Calculated properties

Within r2SCAN+rVV10, the reaction SiH(NMe2)3 → SiH(NMe2)2* + NMe2* (dissociative adsorption) on bare β-Si3N4(0001) (computational cell spanning 1.50 nm^2) is found to have a length of the new Si-N bond in the product (shorter of two) of 1.72 Å and a length of the new Si-N bond in the product (longer of two) of 1.83 Å.